DFT results

Compound  Theory  Shortest interatomic distance across the interface [angstrom]  Dipole potential step across the interface [eV]
I4/mmm NbPd3(001) on I41/amd TiO2(112)  r2SCAN+rVV10  1.92  -0.711
Fm-3m InTe(100) on I4/mmm SnF4(001)  r2SCAN+rVV10  2.01  -2.95